Simulation summary

Formula, Symmetry, System, Theory, Remark, Result
perovskite BaTiO₃ with 1 Ti replaced by Ce in a supercell of 8 formula units, -, "unstressed R3m structure, pseudo-cubic axes ordered a ≤ b ≤ c", DFT-PBEsol, not checked against measurements; includes local shifts around the defects, mean Ti polar displacement along the a axis 0.133 Å; mean Ti polar displacement along the b axis 0.133 Å; mean Ti polar displacement ⟨uc⟩ 0.133 Å
wurtzite AlN, P63mc, "Mn on Al's site, charge -1, spin 5/2, about C3v symmetry, nucleus: Mn with 4 N at 2.06 to 2.08 Å, part of the defect and with the most spin", PBEsol on HSE06 geometries, not checked against measurements, CQ(⁵⁵Mn) 5.40 MHz
"near-interface Ge dangling bond (back bonds: 2 Ge, 1 O) in GeO₂ on Ge(001)", -, "0.9 Å into the Ge from interface 1, total charge 0, reaction: Ge-H + NH3 → Ge-NH2 + H2", DFT-r2SCAN, "one path at one site in one model; the bonds that change differ from those named; an end point may not be fully relaxed; may include a change elsewhere in the stack; more than one step, with one saddle converged; not checked against measurements", "ETS − [E(neutral passivated site) + E(NH₃, gas)] 1.87 eV"
sixfold-coordinated site on ScF₃(100), -, "reaction Sc* + 3 F* + 2 PMe3(g) → Sc vacancy + ScF3(PMe3)2(g) at a top Sc atom (originally bonded to 6 F), 1.62 nm² supercell", rev-vdW-DF2//r²SCAN+rVV10, not checked against measurements; includes a rearrangement of the surface; the vacancy's form may be peculiar to r2SCAN+rVV10, overall ΔE per removed atom 2.32 eV
surface step H₂* → 2 H* over Al-terminated Al₃Ta(110) carrying 6.5 I per nm², -, supercell area of 1.4 nm², harmonic transition-state theory on r²SCAN+rVV10//rev-vdW-DF2, "the same calculation in rev-vdW-DF2 missed its lab check on clean surfaces' barriers; the layer has a lower arrangement that the search missed; the layer rearranges into a higher form than its reference, and a lower one may exist; the saddle is mainly another motion than the bond's breaking", "log10 of the forward rate constant in s⁻¹ at 200 °C 1.3; log10 of the forward rate constant in s⁻¹ at 300 °C 2.8; log10 of the forward rate constant in s⁻¹ at 400 °C 3.9; log₁₀ of the reaction probability per gas-surface collision at 300 °C, without blocking by the layer -9.0"
"SiO₂(101) (α-cristobalite, OSiMe3: 2.4 nm⁻², OH: 2.4 nm⁻²)", -, "O atom (in Cl2OS; bonded to S, and to Si of the surface) of reacted SOCl2 (turned into CH3Cl2OS (with CH3 from the slab, on Si)), adsorbed at a surface density of 0.61 × 10¹⁴ per cm²", PBEsol ΔSCF on r²SCAN+rVV10 geometries, "its lab check passed, but had no case like this; one of several forms of this termination; other products may be lower", BE(O 1s) relative to E_vac of the surface prior to adsorption (single-line experimental calibration) 536.61 eV; binding energy offset of the oxygen 1s photoemission peak from the substrate's own peak -0.62 eV
"isolated Ta(ads) on biaxially strained Cu(110) (ε = −3%, compressive)", -, -, r²SCAN+rVV10, "the adatom is metastable, as it's lower once it enters or rearranges the surface; the adatom is partly embedded, or the surface buckles under it", "shortest distance to an Cu atom at the most stable adsorption site 2.46 Å; vertical distance above the outermost atom of the clean surface, at the minimum-energy site 0.72 Å; Bader partial charge at the energetically preferred site 0.98 e; adatom local spin magnetic moment, magnitude, by Hirshfeld analysis at the energetically most favourable site 0.50 Bohr magnetons"
ordered Hf₀.₅Zr₀.₅O₂, "Pc, monoclinic", "La on the Zr site next to Al on the Zr site, polar orthorhombic phase, Hf and Zr in alternate (001) planes, charge -1, spin 1/2, about C1 symmetry, nucleus: O with 2 Zr at 2.06 to 2.15 Å and 1 Hf at 2.13 Å, 2.65 Å from the atom with the most spin", DFT-HSE06, this charge is never the stable one, ¹⁷O HFC principal value Aii (lowest in magnitude) -0.26 MHz; ¹⁷O principal hyperfine coupling constant (middle by magnitude) -0.41 MHz; largest-magnitude principal value of the ¹⁷O hyperfine tensor -16.4 MHz; core-polarization contribution to the ¹⁷O isotropic hyperfine coupling constant 4.41 MHz